{"compound": "Mn2Fe3Co2Ni3", "space_group": "P4/mmm", "method": "HISS", "theoretical bandgap energy [eV]": 0.00}
{"compound": "V2Ta2Mo3", "space_group": "C2/m", "method": "HSE06 hybrid DFT", "theoretical bandgap energy [eV]": 0.00}